DFT results

## gas-phase reaction SnHCl₃ + H₂ → SnH₂Cl₂ + HCl
PW6B95-D3(BJ)//ωB97X-D3(BJ) results
remark: the same calculation in ωB97M-V missed its lab check on activation energies
activation enthalpy at 298 K relative to the separated reactants on the singlet surface: 182.2 kJ/mol

## gas-phase abstraction Rh(MeCp)(chd) + O → Rh(cyclo[C(CH2)CHCHCHCH])(chd) + OH, chd: 1,3-cyclohexadiene
r2SCAN-D4//ωB97X-D3(BJ) results
remark: the same calculation in ωB97M-V missed its lab check on activation energies; the saddle lies below the separated products; a far lower saddle may exist
transition-state enthalpy relative to the separated reactants at 298 K for the triplet pathway: -149.2 kJ/mol

## gas-phase protolysis Sc(Me-amd)Cp2 + CH3OH → Sc(CH3O)Cp2 + HMe-amd, HMe-amd: N,N'-dimethylacetamidine, Me-amd: N,N'-dimethylacetamidinate
PW6B95-D3(BJ)//ωB97X-D3(BJ) results
remark: the same calculation in ωB97M-V missed its lab check on activation energies; the saddle lies below the separated products
activation enthalpy at 298 K relative to the separated reactants on the singlet surface: -14.9 kJ/mol

## gas-phase protolysis Ir(CH2CHCHCH2)Cp + CH3OH → Ir(CH2CHCHCH2)(CH3O) + CpH
r2SCAN-D4//ωB97X-D3(BJ) results
remark: the same calculation in ωB97M-V missed its lab check on activation energies; the saddle lies below the separated products
activation enthalpy at 298 K relative to the separated reactants on the singlet surface: 105.6 kJ/mol

## gas-phase protolysis SiH(N(CH3)2)3 + CH3OH → SiH(N(CH3)2)2(OCH3) + HN(CH3)2
ωB97M-V//ωB97X-D3(BJ) results
remark: this method missed its lab check on activation energies
activation enthalpy at 298 K relative to the separated reactants on the singlet surface: 60.0 kJ/mol

## Cu(acac) + SiH₂Cl₂ → CuH(SiHCl₂)(acac) (oxidative addition, gas phase), acac: acetylacetonate
r2SCAN-D4//ωB97X-D3(BJ) results
remark: the same calculation in ωB97M-V missed its lab check on activation energies; a lower saddle may exist
transition-state enthalpy relative to the separated reactants at 298 K for the triplet pathway: 147.4 kJ/mol

## gas-phase reaction Sn(OH)₂Cl₂ + H₂O → Sn(OH)₃Cl + HCl
PW6B95-D3(BJ)//ωB97X-D3(BJ) results
remark: the same calculation in ωB97M-V missed its lab check on activation energies; the saddle lies below the separated products
activation enthalpy at 298 K relative to the separated reactants on the singlet surface: 39.5 kJ/mol

## protolytic ligand exchange Al(CH₃CH(CH₃)O)(CH₃)Cl + HCl → Al(CH₃CH(CH₃)O)Cl₂ + CH₄ in the gas phase
r2SCAN-D4//ωB97X-D3(BJ) results
remark: the same calculation in ωB97M-V missed its lab check on activation energies
activation enthalpy at 298 K relative to the separated reactants on the singlet surface: -4.0 kJ/mol